Simulation summary

AuIN₂Sr₄ [R-3m], V_Au⁰ center, 32 atoms/cell; DFT-LDA (remark: doubtful: a missing or small moment may come from starting with too little spin, or none); calculated largest eigenvalue gap in the neighborhood of the Fermi level: 0.955 eV; calculated HOMO-LUMO gap: 0.000 eV